{"compound": "lithium scandium tungstate", "space_group": "C2/c", "method": "r2SCAN+rVV10", "E_f [eV/atom]": -2.75}
{"compound": "ZnAuGaSe3", "space_group": "Cm", "system": "(112) slab", "method": "r2SCAN+rVV10", "surface formation energy [J/m^2]": 0.38}